We ran DFT-HSE06 on Mo on Al's site in wurtzite AlN in P63mc (charge +2, spin 1/2, about Cs symmetry, nucleus: Al with 4 N at 1.86 to 1.96 Å, 3.08 Å from the atom with the most spin, mean of 2 alike) and found that its quadrupole coupling eQVzz/h of ²⁷Al is 9.82 MHz, its field-gradient asymmetry η is 0.41, its net spin on the atom (in its Voronoi cell) is 0.007 electrons, its net s spin on the atom (in its PAW sphere) is 0.003 electrons, its net p spin on the atom (in its PAW sphere) is 0.003 electrons and its net d spin on the atom (in its PAW sphere) is 0.001 electrons.

When Ga on Al's site next to N on O's site in theta-Al2O3 in C2/m (charge 0, spin 1/2, on the Al site with 4 O at a mean 1.77 Å and the O site with 3 Al at a mean 1.79 Å, about C1 symmetry, nucleus: Al with 3 O at 1.75 to 1.79 Å and 1 N at 1.82 Å, 1.82 Å from the atom with the most spin) is calculated with r2SCAN on HSE06 geometries, the quadrupole coupling eQVzz/h of ²⁷Al is 4.89 MHz and the net spin on the atom (in its Voronoi cell) is 0.002 electrons.